Al9NbTaTi in Cm, #8
functional: PET-OMAD-S (machine-learned potential)
bulk modulus B0: 113 GPa

SnSi3C4 in P-43m, #215
functional: GGA-PBE
bulk modulus B0: 187 GPa

VCr3B3C in Amm2
functional: PET-OMat-S (machine-learned potential)
bulk modulus B0: 297 GPa

GaAl2In3N6 in Cm, #8
functional: PET-MAD-S 1.6+D3(BJ) (machine-learned potential)
bulk modulus B0: 172 GPa

Na6SbPS8 in P-4, #81
functional: GGA-PBE
bulk modulus B0: 22 GPa

Rb3Cs3O2Br2 in Fmmm, #69
functional: MACE-MPA-0 (machine-learned potential)
bulk modulus B0: 19 GPa

Sn2TiS2Se4 in P3m1, #156
functional: PET-OMat-S+D3(BJ) (machine-learned potential)
bulk modulus B0: 37 GPa

β-MgCl2 in P-3m1
functional: PBE+D3(BJ)
bulk modulus B0: 22 GPa

Zn5S4Se in R3m
functional: Stillinger-Weber (force field)
bulk modulus B0: 83 GPa

Al3GaIn2P2N4 in P1, #1
functional: SevenNet-0 (machine-learned potential)
bulk modulus B0: 99 GPa

Fe in Fm-3m
functional: EAM (force field)
bulk modulus B0: 101 GPa
measured: Fe (bcc, Im-3m): bulk modulus = 168 GPa

BiY2Sb in P4/mmm, #123
functional: MACE-MPA-0 (machine-learned potential)
bulk modulus B0: 55 GPa

PtRu2Pd3Si3 in Amm2, #38
functional: MACE-MPA-0 (machine-learned potential)
bulk modulus B0: 192 GPa

TaTiSi2 in P-6m2, #187
functional: GGA-PBEsol
bulk modulus B0: 170 GPa

NiPdSi2 in Pmm2, #25
functional: GGA-PBEsol
bulk modulus B0: 178 GPa

Hg2Zn3TeS2Se2 in Pm
functional: Stillinger-Weber (force field)
bulk modulus B0: 66 GPa

FeTeS in Pmn21, #31
functional: MACE-MPA-0 (machine-learned potential)
remark: doubtful: it relaxed to a cell whose proportions differ from the given one's by over 8%
bulk modulus B0: 78 GPa

Pd3AgCo4 in R-3m, #166
functional: EAM (force field)
bulk modulus B0: 186 GPa

AgAu2Pd3 in Amm2, #38
functional: EAM (force field)
bulk modulus B0: 167 GPa

La2HfZrO7 in Imma
functional: MACE-MPA-0 (machine-learned potential)
bulk modulus B0: 167 GPa

AlGaIn2Sb4 in Pmm2, #25
functional: LDA
bulk modulus B0: 51 GPa

InAlSbAs in P3m1
functional: SevenNet-0 (machine-learned potential)
bulk modulus B0: 48 GPa

NiFeMn in P3m1, #156
functional: MEAM (force field)
bulk modulus B0: 164 GPa

MgZnSnO4 in Imma
functional: MACE-MPA-0 (machine-learned potential)
bulk modulus B0: 151 GPa

Ga4C3 in R-3m, #166
functional: GGA-PBEsol
bulk modulus B0: 147 GPa

Ga2TeS in R3m, #160
functional: PET-OMat-S+D3(BJ) (machine-learned potential)
bulk modulus B0: 28 GPa

AsSbS3 in C2/m, #12
functional: rVV10
bulk modulus B0: 25 GPa

NbScY2O7 in Cm, #8
functional: GGA-PBE
bulk modulus B0: 109 GPa

CdZn3Mg2O6 in Cm, #8
functional: SevenNet-l3i5 (machine-learned potential)
bulk modulus B0: 117 GPa

Ti4LiNaO8 in F-43m, #216
functional: GFN1-xTB (tight binding)
bulk modulus B0: 134 GPa

Zr2Rb2KCsF12 in P3m1, #156
functional: PET-MAD-S 1.6 (machine-learned potential)
bulk modulus B0: 28 GPa

Pt2RbCs3Cl12 in P-4m2, #115
functional: MACE-MPA-0 (machine-learned potential)
bulk modulus B0: 9 GPa